## clean (100) surface of TiN, reaction [C4H9S]* + GaCl3 → Cl* + [C4H9S]GaCl2 at a full inhibitor layer of butanethiol (bound by BuSH → C4H9S* + ½ H2; 5.6 per nm²), less one molecule per cell,, 1.78 nm² cell
optB88-vdW//r2SCAN+rVV10 results
remark: not checked against measurements; the reference layer relaxed to a lower form
reaction energy (from the separated reactants to the separated products): 0.14 eV

## bare (110) face of molybdenum, reaction CoCp2 → Co(C5H5)* + C5H5* (CoCp2 = bis(cyclopentadienyl)cobalt), 1.12 nm² cell
rev-vdW-DF2//r2SCAN+rVV10 results
remark: not checked against measurements
reaction energy (from the separated reactants to the adsorbed products): -4.90 eV

## wz-CoO(0001) with 5.7 bridging OH nm⁻², as a model of the native oxide on cobalt, reaction C2H5O* → C2H4O + H* at a full inhibitor layer of ethanol (bound by EtOH + OH* → C2H5O* + H2O; 5.7 per nm²), 1.40 nm² cell
transition-state theory on optB88-vdW//r2SCAN+rVV10 results
remark: r2SCAN+rVV10 missed its lab check on layers' densities and losses; an unconfirmed saddle; the saddle may be that of another motion; this method nearly closes the oxide's gap; with estimated vibrations
Arrhenius activation energy of the forward reaction (250 °C): 1.08 eV
log10 of the rate constant of the forward reaction in s⁻¹ (250 °C): 3.1
log10 of the reverse rate constant in s⁻¹ (250 °C): 10.2

## amorphous WO3 with 4.1 OH per nm² (a model of tungsten's native oxide), carrying the product of Mo(C6H6)2 → Mo(C6H6)* + C6H6, reaction Mo(C6H6)* + H2 → MoH(C6H6)* + H* (with that H on an atom that held the fragment), 1.46 nm² cell, gas at 10 Pa
transition-state theory on rev-vdW-DF2//r2SCAN+rVV10 results
remark: not checked against measurements; a higher saddle may lie on the way; a lower path may exist; a spin crossing wasn't calculated; its electronic state is in doubt; one patch of a glass that a learned potential made; the precursor's own reaction is doubtful; with estimated vibrations
log10 of the rate constant of the reaction from the adsorbed state in s⁻¹ (250 °C): 5.7

## amorphous SiO2 with 4.1 OH per nm², reaction [C6H5O]* + HfCl4 → Cl* + [C6H5O]HfCl3 at a full inhibitor layer of phenol (bound by phenol + OH* → C6H5O* + H2O; 4.1 per nm²), less one molecule per cell,, 1.45 nm² cell, gas at 10 Pa
transition-state theory on HSE06-D3(BJ)//r2SCAN+rVV10 results
remark: not checked against measurements; an unconfirmed saddle; one patch of a glass that a learned potential made; the slab has a lower form; with estimated vibrations
log10 of the net rate per site in s⁻¹, ignoring competing reactions (150 °C): -10.0
log10 of the net rate per site in s⁻¹, ignoring competing reactions (250 °C): -8.3
log10 of the net rate per site in s⁻¹, ignoring competing reactions (350 °C): -7.1

## hydroxylated monoclinic HfO$_{2}$($\bar{1}$11) surface with 2.3 terminal and 2.3 bridging OH groups per nm², reaction [C6H6N]* + HfCl4 → Cl* + [C6H6N]HfCl3 at a full inhibitor layer of aniline (bound by aniline + OH* → C6H6N* + H2O; 4.6 per nm²), less one molecule per cell,, 1.31 nm² cell
ωB97M-V//r2SCAN+rVV10 results
remark: not checked against measurements; from a constrained structure, not a true saddle; the top may be a constrained point on the way into the layer
transition-state energy (relative to the separated reactants): -0.46 eV
activation barrier (from the adsorbed state): 0.31 eV

## (2×1)-O/W(110) with 1/2 ML of O at 3-fold sites, MoO2Cl2 adsorbed on a full inhibitor layer of (dimethylamino)trimethylsilane (bound by SiMe3(NMe2) → SiC3H9* + C2H6N*; 1.2 per nm²), 1.70 nm² cell
transition-state theory on r2SCAN+rVV10 results
remark: not checked against measurements; with estimated vibrations
Arrhenius activation energy of molecular desorption (400 °C): 2.22 eV
log10 of the prefactor of molecular desorption in s⁻¹ (400 °C): 18.3
log10 of the rate constant of molecular desorption in s⁻¹ (250 °C): -3.2
log10 of the rate constant of molecular desorption in s⁻¹ (400 °C): 1.6
log10 of the rate constant of molecular desorption in s⁻¹ (550 °C): 4.6

## non-crystalline Al$_{2}$O$_{3}$ with 7.2 surface OH groups per square nanometer, MoO2Cl2 adsorbed on a full inhibitor layer of trimethoxy(phenyl)silane (bound by SiPh(OMe)3 + H* → SiC8H11O2* + CH4O; 1.8 per nm²), less one molecule per cell,, 1.11 nm² cell
transition-state theory on HSE06-D3(BJ)//r2SCAN+rVV10 results
remark: not checked against measurements; one patch of a glass that a learned potential made; the slab has a lower form; with estimated vibrations
Arrhenius activation energy of molecular desorption (400 °C): 1.55 eV
log10 of the rate constant of molecular desorption in s⁻¹ (250 °C): 2.9
log10 of the rate constant of molecular desorption in s⁻¹ (400 °C): 6.2
log10 of the rate constant of molecular desorption in s⁻¹ (550 °C): 8.3

## bare TaN(100) (cubic, distorted), full inhibitor layer of pyridine (bound by pyridine → C5H4N* + ½ H2), 1.54 nm² cell, 5.2 molecules per nm²
optB88-vdW//r2SCAN+rVV10 results
remark: r2SCAN+rVV10 missed its lab check on layers' densities and losses; its electronic state is in doubt; r2SCAN+rVV10's magnetism here may be an artefact
mean reaction energy per molecule: -1.81 eV

## amorphous TiO2 with 4.1 OH per nm², carrying the product of O-H* + Mo(PhEt)2 → O-Mo(PhEt)(PhEt·H)*, reaction Mo(PhEt)(PhEt·H)* + H2 → Mo(PhEt·H)(H2)* + PhEt (with the co-reactant's H-H bond parted), 1.46 nm² cell, gas at 10 Pa
transition-state theory on optB88-vdW//r2SCAN+rVV10 results
remark: not checked against measurements; a higher saddle may lie on the way; a lower path may exist; an unconfirmed saddle; from a constrained structure, not a true saddle; its electronic state is in doubt; one patch of a glass that a learned potential made; the precursor's own reaction is doubtful
log10 of the net rate per site in s⁻¹, ignoring competing reactions (150 °C): -11.3
log10 of the net rate per site in s⁻¹, ignoring competing reactions (250 °C): -8.4
log10 of the net rate per site in s⁻¹, ignoring competing reactions (350 °C): -6.4
log10 of the net rate per site in s⁻¹, ignoring competing reactions (450 °C): -4.9

## bare Cu(111), reaction [C3H2N2]H* + Ru(EtCp)2 → [C3H2N2]Ru(EtCp)* + EtCpH (Ru(EtCp)2 = bis(ethylcyclopentadienyl)ruthenium) at a full inhibitor layer of imidazole (bound by imidazole → C3H3N2* + ½ H2; 6.1 per nm²), less one molecule per cell,, 1.48 nm² cell
optB88-vdW//r2SCAN+rVV10 results
remark: not checked against measurements; a spectator ligand has slipped on or left its metal
reaction energy (from the separated reactants to the adsorbed products): 2.62 eV

## bare Ru(0001), tricarbonyl(trimethylenemethane)ruthenium adsorbed on a full inhibitor layer of imidazole (bound by imidazole → C3H3N2* + ½ H2; 4.4 per nm²), 1.57 nm² cell
rev-vdW-DF2//r2SCAN+rVV10 results
remark: not checked against measurements
molecular adsorption energy (negative if bound): -0.58 eV

## Ge(100)-(2×1) with H-Ge-Ge-H surface dimers (one H per dimer atom), B2H6 adsorbed, 1.28 nm² cell
optB88-vdW//r2SCAN+rVV10 results
remark: not checked against measurements
molecular adsorption energy (negative if bound): -0.27 eV

## Si(100)-(2×1) surface with one NH$_{2}$ and one H per dimer and all NH$_{2}$ groups aligned on one side of the row, reaction [C4H9S]* + MoO2Cl2 → Cl* + [C4H9S]MoO2Cl at a full inhibitor layer of butanethiol (bound by BuSH + NH2* → C4H9S* + NH3; 3.4 per nm²), less one molecule per cell,, 1.18 nm² cell, gas at 10 Pa
transition-state theory on rev-vdW-DF2//r2SCAN+rVV10 results
remark: not checked against measurements; with estimated vibrations
log10 of the rate constant of the reaction from the adsorbed state in s⁻¹ (400 °C): 1.3

## clean CoSi$_{2}$(111) surface with Si-Co-Si trilayer termination, reaction MoCl5 → MoCl4* + Cl* at a full inhibitor layer of aniline (bound by aniline → C6H6N* + H*; 3.6 per nm²), less one molecule per cell,, 1.10 nm² cell, gas at 10 Pa
transition-state theory on rev-vdW-DF2//r2SCAN+rVV10 results
remark: not checked against measurements; from a constrained structure, not a true saddle; with estimated vibrations
log10 of the net rate per site in s⁻¹, ignoring competing reactions (250 °C): 4.1
log10 of the net rate per site in s⁻¹, ignoring competing reactions (400 °C): 3.9
log10 of the net rate per site in s⁻¹, ignoring competing reactions (550 °C): 1.1

## Si$_{0.5}$Ge$_{0.5}$(100) whose mixed Si-Ge dimers bear OH on Si and H on Ge, on alternating sides of the row, tetrakis(dimethylamido)hafnium adsorbed, 1.22 nm² cell
HSE06-D3(BJ)//r2SCAN+rVV10 results
remark: not checked against measurements; one random arrangement of the alloy
molecular adsorption energy (negative if bound): -1.15 eV

## (0001)-oriented β-Si$_{3}$N$_{4}$ surface exposing 6.0 Si-H sites/nm² and 6.0 NH sites/nm², reaction N-H* + Hf(NMe2)4 → N-Hf(NMe2)3* + HNMe2 (Hf(NMe2)4 = tetrakis(dimethylamido)hafnium), 1.50 nm² cell
r2SCAN+rVV10 results
remark: not checked against measurements; the gaseous product is hardly bound there
reaction energy (from the separated reactants to the adsorbed products): -0.01 eV

## rutile SnO$_{2}$(110), hydroxylated (terminal OH: 4.7 nm⁻², bridging OH: 4.7 nm⁻²), reaction Mo(CO)6 → Mo(CO)5* + CO, 1.29 nm² cell
rev-vdW-DF2//r2SCAN+rVV10 results
remark: r2SCAN+rVV10 missed its lab check on barriers; sensitive to the slab's thickness
activation barrier (from the adsorbed state): 1.23 eV
transition-state energy (relative to the separated reactants): 0.91 eV